Calculated properties

Task: estimate the DSH result for MgN4Sc2Si (space group No. 121) (using the MgGa2SiN4 cell parameters).
Answer: calculated smallest valence-to-conduction band gap at the same k-point 4.761 eV

Task: estimate the MACE-MPA-0 (machine-learned potential) result for Ge3Si (space group No. 51).
Answer: heat of formation 0.01 eV/atom

Q: What does HSE06 give for Ag3IrNiRu2 (space group No. 8)?
A: The DOS within ~0.2 eV of E_F is 0.366 states/eV per atom, the electron spin polarization in an energy window around E_F is -11.54 % and the maximum atom-resolved spin moment is 2.086 μ_B.

Q: What does HSE06 give for KMnF3 (space group I4/mcm) (+3% uniaxial strain along [001], other dimensions held) (remark: not the ground state)?
A: The total magnetic moment per atom is 1.00 μB per atom.

Task: estimate the r²SCAN result for As3Mo2P5W2 (space group No. 8) (under an applied pressure of 6 GPa).
Answer: DOS within ~0.4 eV of E_F 0.184 states/eV per atom

Task: estimate the GFN1-xTB (tight binding) result for AlAs5Ga4 (space group No. 82) (+1% equibiaxial strain in (001)).
Answer: strain energy E_s 1.091 meV/atom and mean in-plane stress σ_∥ (positive = tensile) 0.743 GPa

Task: estimate the PBEsol result for Br3ClCuGa (space group No. 1).
Answer: bulk modulus B 8 GPa

Task: estimate the PET-MAD-S 1.6 (machine-learned potential) result for Al2CuNSe2 (space group No. 119).
Answer: heat of formation -0.81 eV/atom